{"compound": "CH₃NH₂ adsorbed on the Ru (101̄1) facet", "method": "RPBE//rev-vdW-DF2", "remark": "the same calculation in rev-vdW-DF2 missed its lab check on binding energies", "Gibbs free energy change on adsorption (harmonic) at 200 °C and 10 Pa [eV]": 0.50, "Gibbs free energy change on adsorption (harmonic) at 300 °C and 10 Pa [eV]": 0.74, "Gibbs free energy change on adsorption (harmonic) at 400 °C and 10 Pa [eV]": 0.97}
{"compound": "Si(CH3)3(OH) adsorbed on Mo(110)", "method": "r2SCAN+rVV10//rev-vdW-DF2", "remark": "the same calculation in rev-vdW-DF2 missed its lab check on binding energies", "Gibbs free energy change on adsorption (harmonic) at 200 °C and 10 Pa [eV]": 0.10, "Gibbs free energy change on adsorption (harmonic) at 300 °C and 10 Pa [eV]": 0.35, "Gibbs free energy change on adsorption (harmonic) at 400 °C and 10 Pa [eV]": 0.59}
{"compound": "MoO₂I₂ adsorbed on the Si-terminated (112) surface of tetragonal MoSi₂", "method": "r2SCAN+rVV10//rev-vdW-DF2", "remark": "the same calculation in rev-vdW-DF2 missed its lab check on binding energies; the surface itself rearranges; some starts fell apart, so it may be short-lived", "Gibbs free energy change on adsorption (harmonic) at 200 °C and 10 Pa [eV]": -2.31, "Gibbs free energy change on adsorption (harmonic) at 300 °C and 10 Pa [eV]": -2.01, "Gibbs free energy change on adsorption (harmonic) at 400 °C and 10 Pa [eV]": -1.72}
{"compound": "CH₂CO adsorbed on the Ir (211) facet", "method": "r2SCAN+rVV10//rev-vdW-DF2", "remark": "the same calculation in rev-vdW-DF2 missed its lab check on binding energies", "Gibbs free energy change on adsorption (harmonic) at 200 °C and 10 Pa [eV]": -1.18, "Gibbs free energy change on adsorption (harmonic) at 300 °C and 10 Pa [eV]": -0.93, "Gibbs free energy change on adsorption (harmonic) at 400 °C and 10 Pa [eV]": -0.68}
{"compound": "SiCl₄* on TiSi₂(131) (C54 phase, Si/Ti termination, cell with a < b < c)", "method": "r2SCAN+rVV10//rev-vdW-DF2", "remark": "the same calculation in rev-vdW-DF2 missed its lab check on binding energies", "Gibbs free energy change on adsorption (harmonic) at 200 °C and 10 Pa [eV]": 0.36, "Gibbs free energy change on adsorption (harmonic) at 300 °C and 10 Pa [eV]": 0.59, "Gibbs free energy change on adsorption (harmonic) at 400 °C and 10 Pa [eV]": 0.82}